We ran the study of a defect (r2SCAN+rVV10, against HSE06's band edges) on Tl incorporated on the Pb sublattice in PtPbBr6 (space group C2/c) and found that its defect formation energy E_f (EF at midgap, most favorable chemical potentials) is 0.68 eV.
We ran the study of a defect (r2SCAN, against HSE06's band edges) on Pd incorporated on the In sublattice in MoIn6O12 (space group R-3) and found that its defect formation energy E_f (EF at midgap, most favorable chemical potentials) is 0.54 eV.